Simulation summary

At the r²SCAN level, La6AgAu (space group I4/mmm) shows an average volume per atom of 32.9 A^3/atom.
According to r²SCAN, V6Ru5Ir (space group P2/m) has a first-neighbor distance r(V–V) of 2.47 angstrom, a shortest V–Ru bond length of 2.48 angstrom and a shortest V–Ir bond length of 2.62 angstrom.